Calculated properties

formula, case, theory, remark, "O 1s BE (vs. E_vac of the adsorbate-free surface, one-point calibration to experiment) [eV]", O 1s relative binding energy (substrate line set to zero) [eV]
non-crystalline SiO2 carrying 4.1 OH per nm² of surface, "surface O atom (bonded to Si, and to Mo of the adsorbate; accepting an H bond from O; 0.7 Å below the adsorbate-free surface's top heavy atom) beside reacted Mo(NtBu)2(NMe2)2 (turned into C12H31MoN4 (with H from the slab, on O)), surface coverage 0.34 nm⁻²", PBEsol ΔSCF on r2SCAN+rVV10 geometries, "its lab check passed, but had no case like this; one small patch, and a learned potential made the glass; the surface is metastable, as it has a lower form; other products may be lower", 536.37, -1.79